ωB97M-V//ωB97X-D3(BJ) gives the gas-phase ion-pair formation e⁻ + GaMe2(dmae) → GaMe(dmae)⁺ + CH3⁻ + e⁻ (dmae: 2-dimethylaminoethoxo) (remark: not checked against measurements) a thermochemical onset at 0 K of 8.37 eV.